Calculations on CaY2ZrAs4 (P2/m) with hybrid DFT (HSE06) yield a theoretical band gap of 0.00 eV.

Calculations on Ag1 Ba1 Sb1 Se3 (C2/c) with r²SCAN+rVV10 shifted to the HSE06 gap yield a theoretical onset above band gap of 0.08 eV, an onset of direct absorption at 10 per μm of 2.17 eV, a direct absorption at 589 nm of 8.7 per μm and an efficiency of an ideal solar cell 0.5 μm thick by direct absorption of 25.9 %.